transition-state theory on optB88-vdW//r2SCAN+rVV10 gives the reaction O-H* + Ru(tmm)(CO)3 → O-Ru(CO)3(tmm·H)* (Ru(tmm)(CO)3 = tricarbonyl(trimethylenemethane)ruthenium) at a full inhibitor layer of butylphosphonic acid (bound by BuPO3H2 + OH* → PC4H10O3* + H2O; 3.4 per nm²) on amorphous SiO2 surface bearing 4.1 OH groups per nm² (10 Pa gas pressure, 1.45 nm² cell) (remark: not checked against measurements; a structure isn't fully relaxed; from a constrained structure, not a true saddle; one patch of a glass that a learned potential made; the slab has a lower form; with estimated vibrations) a log10 k_fwd (k_fwd in s⁻¹, adsorbed reactant) at 250 °C of -21.2.